* TlCuSe in P4/nmm, no. 129: r²SCAN, from the elastic constants longitudinal sound velocity vl (polycrystalline average) 1.95 km/s, polycrystalline transverse sound velocity 0.76 km/s, elastic Debye temperature 67 K
* potassium zirconium fluoride in C2/c, no. 15: r2SCAN formation energy per atom -3.70 eV atom⁻¹
* Fr4TlIBr4 in R3m: r2SCAN magnetic moment per atom 0.00 μB/atom
* Y2Tl3Pb3 in Pmmm, no. 47: r2SCAN formation energy per atom -0.35 eV atom⁻¹
* CaBiO2Cl in Cmcm, no. 63: r²SCAN+rVV10 calculated bandgap energy 3.89 eV
* Lu4BiO4Br in P-1, no. 2: HSE06 calculated minimum direct energy gap 1.91 eV
* double perovskite Cs2NaInF6: PBE0 formation energy per atom -2.87 eV atom⁻¹
* Be2(BO3)Br in P3, no. 143: r²SCAN+rVV10 formation energy per atom -2.48 eV atom⁻¹